Simulation summary

* interstitial C near the interface of SiO2 with the ±c faces of 4H-SiC, 2.1 Å into the amorphous SiO2 from interface 1, the Si face, (0001), of 4H-SiC against SiO2, bonded to 1 O at charge +2, bonded to 1 H + 1 O + 1 Si at charge -1: HISS (remark: one site in one model; shallow levels aren't counted; the defect moves or rebonds away from this site; its depth differs with its charge) equilibrium charge state for EF = E_VBM of 4H-SiC 2 e